First-principles data

| Formula | Method | Energy referenced to the starting point [eV] |
|---|---|---|
| Si: silicon with 1 Al, 1 Si and 1 H added, in charge state +2, structure 264d0d | r2SCAN | -0.90 |